Computed values

pristine TiN(100), Hf atom (bonded to 4 Br, and to N of the surface) of intact adsorbed HfBr4, coverage 0.86 × 10¹⁴ cm⁻²
functional: r2SCAN+rVV10
bonded Hf–Br distance: 2.60 Å
d(Hf–N_surf): 2.03 Å
perpendicular height above the outermost heavy atom of the adsorbate-free substrate: 2.2 Å